{"formula": "In3GaTeSe3", "sg": "Cm", "xc": "PBEsol+D3(BJ)", "remark": "doubtful: the gap is so narrow that the bands may be inverted", "direction-averaged hole mass mh (harmonic mean) [m_0]": 0.091}
{"formula": "AlInO8Sc2Zn2", "sg": "Cm", "xc": "DFT-PBEsol", "direction-averaged hole mass mh (harmonic mean) [m_0]": 0.837}
{"formula": "Cd3SSeTe", "sg": "Cm", "xc": "AM05", "remark": "doubtful", "direction-averaged hole mass mh (harmonic mean) [m_0]": 0.181}
{"formula": "Ge2N4O2PbSi", "sg": "P1", "xc": "mBJ", "remark": "doubtful", "direction-averaged hole mass mh (harmonic mean) [m_0]": 2.507}
{"formula": "Cd2S4SeZn3", "sg": "R3m", "xc": "DFT (LDA)", "direction-averaged hole mass mh (harmonic mean) [m_0]": 0.269}
{"formula": "InGa2AlO6", "sg": "R3", "xc": "mBJ", "remark": "doubtful", "direction-averaged hole mass mh (harmonic mean) [m_0]": 1.769}
{"formula": "Ge2InO7Sc", "sg": "C2", "xc": "DFT (LDA)", "direction-averaged hole mass mh (harmonic mean) [m_0]": 1.512}
{"formula": "K2SeS2", "sg": "Cmc21", "xc": "PBE+D4", "direction-averaged hole mass mh (harmonic mean) [m_0]": 1.374}
{"formula": "Cd4MgZn3Se3Te5", "sg": "Pm", "xc": "GLLB-SC", "direction-averaged hole mass mh (harmonic mean) [m_0]": 0.266}
{"formula": "Zr2PbSiO8", "sg": "I-4m2", "xc": "DFT-PBEsol", "remark": "doubtful", "direction-averaged hole mass mh (harmonic mean) [m_0]": 1.495}
{"formula": "SnGeS2", "sg": "Pmc21", "case": "sheet, 4 layers", "xc": "DFT-r2SCAN", "direction-averaged hole mass mh (harmonic mean) [m_0]": 0.404}
{"formula": "GeN2OSi", "sg": "Cc", "xc": "DFT (LDA)", "remark": "doubtful", "direction-averaged hole mass mh (harmonic mean) [m_0]": 4.591}
{"formula": "2H-tungsten telluride", "sg": "P6_3/mmc", "xc": "rev-vdW-DF2", "remark": "doubtful", "direction-averaged hole mass mh (harmonic mean) [m_0]": 0.479}
{"formula": "In2SeTe", "sg": "R3m", "case": "two-dimensional crystal, 3-layer stack", "xc": "PW91", "direction-averaged hole mass mh (harmonic mean) [m_0]": 1.610}
{"formula": "AsIZn2", "sg": "P3m1", "xc": "DFT-PBE", "direction-averaged hole mass mh (harmonic mean) [m_0]": 0.151}
{"formula": "InAlO3", "sg": "Cm", "xc": "PW91", "remark": "doubtful", "direction-averaged hole mass mh (harmonic mean) [m_0]": 2.946}
{"formula": "HfGeSi4N8", "sg": "Pm", "xc": "LAK", "direction-averaged hole mass mh (harmonic mean) [m_0]": 1.345}
{"formula": "InN5Sc4", "sg": "Immm", "xc": "DFT-PBE", "direction-averaged hole mass mh (harmonic mean) [m_0]": 0.458, "Voigt–Reuss–Hill shear modulus [GPa]": 131.7, "VRH-averaged elastic modulus E [GPa]": 321.0}
{"formula": "AsGa2In3P4", "sg": "Imm2", "xc": "DFT (LDA)", "direction-averaged hole mass mh (harmonic mean) [m_0]": 0.116}
{"formula": "BiSbV2O8", "sg": "P422", "xc": "DFT-PBEsol", "direction-averaged hole mass mh (harmonic mean) [m_0]": 0.299, "ω_max(Γ) of the simulation cell [cm⁻¹]": 763.3}
{"formula": "Mg3O5Zn2", "sg": "C2/m", "xc": "DFT (LDA)", "remark": "doubtful", "direction-averaged hole mass mh (harmonic mean) [m_0]": 0.972}
{"formula": "YLuO3", "sg": "R3c", "xc": "DFT-PBE", "remark": "doubtful", "direction-averaged hole mass mh (harmonic mean) [m_0]": 2.295}
{"formula": "r-boron nitride", "case": "two-dimensional crystal, 2-layer stack", "xc": "rev-vdW-DF2", "direction-averaged hole mass mh (harmonic mean) [m_0]": 1.305}
{"formula": "MoSe3TeW", "sg": "Pmn2_1", "case": "two-dimensional crystal, 1L", "xc": "PBE+D3(BJ)", "direction-averaged hole mass mh (harmonic mean) [m_0]": 0.596}
{"formula": "Ga4Se3Te", "sg": "Cm", "xc": "r2SCAN+D3(BJ)", "direction-averaged hole mass mh (harmonic mean) [m_0]": 0.299}
{"formula": "As4GeMg2Si", "sg": "I-4", "xc": "DFT-PBEsol", "direction-averaged hole mass mh (harmonic mean) [m_0]": 0.197, "Voigt–Reuss–Hill shear modulus [GPa]": 25.94, "VRH-averaged elastic modulus E [GPa]": 67.97, "ω_max(Γ) of the simulation cell [cm⁻¹]": 381.4, "ΔE_mix vs. I-42d MgGeAs2 and I-42d MgSiAs2 [meV atom⁻¹]": -0.442, "Voigt-Reuss-Hill Poisson ratio ν_VRH": 0.310}
{"formula": "HfSSe", "sg": "C2/m", "case": "two-dimensional crystal, 3-layer stack", "xc": "r2SCAN+D3(BJ)", "direction-averaged hole mass mh (harmonic mean) [m_0]": 0.207}
{"formula": "SeTeW", "sg": "C2/m", "xc": "PBE+D3(BJ)", "remark": "doubtful", "direction-averaged hole mass mh (harmonic mean) [m_0]": 1.071}
{"formula": "Mg3N8Si4Zn", "sg": "P1", "xc": "DFT-r2SCAN", "direction-averaged hole mass mh (harmonic mean) [m_0]": 1.223}
{"formula": "AuCl3Rb", "sg": "C2/m", "xc": "DFT-r2SCAN", "direction-averaged hole mass mh (harmonic mean) [m_0]": 0.591}
{"formula": "Cs4Li2InGaCl12", "sg": "I4/mmm", "xc": "PW91", "direction-averaged hole mass mh (harmonic mean) [m_0]": 1.678}
{"formula": "Hf2SnS6", "sg": "C2/m", "case": "sheet, 1 layer", "xc": "r2SCAN+D3(BJ)", "direction-averaged hole mass mh (harmonic mean) [m_0]": 0.446}